Calculated properties

Calculations on the (110) surface of CuBi3O6 [P2/m] (9.5 Å film) with vdW-DF3-opt2 (remark: doubtful: it includes the strain energy of another functional's geometry) yield a surface energy of 0.6 J/m². Calculations on a (100)-oriented surface of CuIrS2 [C2/m] (5.8 Å thick film) with DFT-r2SCAN (remark: doubtful: the cells may differ in a second way, such as a distortion that only some of them made, so their differences needn't come from the stated change) yield a surface energy of 0.9 J/m². Calculations on a (10-10)-oriented surface of Y3RuGa3Ge2 [P-62m] (6.0 Å thick film) with DFT-PBEsol yield a surface energy of 1.4 J/m². With WC, we obtain for a (010)-oriented surface of TiW2AgAl5 [Fmm2] (13.5 Å thick film) (remark: doubtful: it includes the strain energy of another functional's geometry) a surface energy of 1.9 J/m². Calculations on the (11-20) surface of TbGa2 [P6/mmm] (4.2 Å film) with DFT-r2SCAN (remark: doubtful: the cell isn't fully relaxed) yield a surface energy of 1.3 J/m². With AM05, we obtain for the (001) surface of AuAg [Pmma] (10.0 Å film) a surface energy of 1.1 J/m². With DFT-PBEsol, we obtain for a (100)-oriented surface of Y2ZrP3 [I4/mmm] (7.7 Å thick film) a surface energy of 1.6 J/m². With HISS, we obtain for a (010)-oriented surface of La2YRhPd2Sn3 [Amm2] (19.6 Å thick film) (remark: doubtful: it includes the strain energy of another functional's geometry) a surface energy of 1.1 J/m². Calculations on a (110)-oriented surface of Mg2Rh [I4/mmm] (6.7 Å thick film) with WC (remark: doubtful: it includes the strain energy of another functional's geometry) yield a surface energy of 1.4 J/m². With MACE-MPA-0 (machine-learned potential), we obtain for a (100)-oriented surface of MgLaPt [P4/nmm] (4.2 Å thick film) a surface energy of 0.6 J/m². With DFT-r2SCAN, we obtain for a (10-11)-oriented surface of Ir4Rh [R-3m] (7.0 Å thick film) a surface energy of 3.0 J/m². With r²SCAN+D3(BJ), we obtain for the (11-20) surface of Nb2BAs [P63/mmc] (8.4 Å film) a surface energy of 3.2 J/m². With DFT-HSE06, we obtain for a (110)-oriented surface of SrMg2Y [P4/mmm] (8.4 Å thick film) (remark: doubtful: it includes the strain energy of another functional's geometry) a surface energy of 0.7 J/m². With DFT-PBEsol, we obtain for a (010)-oriented surface of ordered Ga2Se1.5Te1.5 [Cm] (8.1 Å thick film) a surface energy of 0.3 J/m². Calculations on a (10-11)-oriented surface of Ti8Ta6Al [R-3] (11.8 Å thick film) with r²SCAN+SOC (remark: doubtful: it includes the strain energy of another functional's geometry) yield a surface energy of 2.4 J/m². Calculations on a (0001)-oriented surface of Mn3Co [P63/mmc] (7.8 Å thick film) with DFT-r2SCAN yield a surface energy of 3.1 J/m². With PET-OMAD-S (machine-learned potential), we obtain for the (110) surface of ScHfZn2 [Fm-3m] (4.6 Å film) a surface energy of 1.5 J/m². Calculations on the (010) surface of BaSr2RhO5 [Immm] (11.9 Å film) with DFT-r2SCAN yield a surface energy of 1.4 J/m². Calculations on a (010)-oriented surface of AgGaSTe [Cc] (12.7 Å thick film) with DFT-HSE06 yield a surface energy of 0.3 J/m². Calculations on a (11-20)-oriented surface of Nb2Ru [P-3m1] (9.0 Å thick film) with DFT-PBEsol yield a surface energy of 2.6 J/m². Calculations on a (010)-oriented surface of CuInSTe [Cc] (8.2 Å thick film) with DFT-PBEsol yield a surface energy of 0.4 J/m². With SevenNet-0 (machine-learned potential), we obtain for a (11-20)-oriented surface of RbCrSe2 [P-3m1] (5.7 Å thick film) a surface energy of 0.3 J/m². Calculations on the (311) surface of Mg2Si [Fm-3m] (11.4 Å film) with N12 yield a surface energy of 1.3 J/m². Calculations on the (311) surface of MoCr [Fd-3m] (5.4 Å film) with PET-OMat-S (machine-learned potential) yield a surface energy of 3.1 J/m². Calculations on a (001)-oriented surface of Sr2SiF8 [C2/m] (8.7 Å thick film) with r²SCAN+SOC (remark: doubtful: it includes the strain energy of another functional's geometry) yield a surface energy of 0.6 J/m². Calculations on the (11-20) surface of Zr4SnC2Se [P-6m2] (5.1 Å film) with DFT-PBEsol yield a surface energy of 2.1 J/m². Calculations on a (10-10)-oriented surface of VIr3 [P63/mmc] (9.4 Å thick film) with MS-B86bl (remark: doubtful: it includes the strain energy of another functional's geometry) yield a surface energy of 3.2 J/m². Calculations on a (010)-oriented surface of CrCo5 [Cm] (6.2 Å thick film) with vdW-DF2 (remark: doubtful: it includes the strain energy of another functional's geometry) yield a surface energy of 2.1 J/m². With r²SCAN+D3(BJ), we obtain for the (010) surface of Ga2Al3As5 [Cm] (4.0 Å film) a surface energy of 0.8 J/m². Calculations on a (11-20)-oriented surface of CeAgGe [P63mc] (9.0 Å thick film) with mBEEF (remark: doubtful: it includes the strain energy of another functional's geometry) yield a surface energy of 1.0 J/m². Calculations on a (11-20)-oriented surface of Ru2PtNiAl4 [R-3m] (6.3 Å thick film) with DFT-PBEsol yield a surface energy of 2.1 J/m². Calculations on a (001)-oriented surface of Ti4Mo [P21/m] (8.0 Å thick film) with DFT-PBEsol yield a surface energy of 1.8 J/m².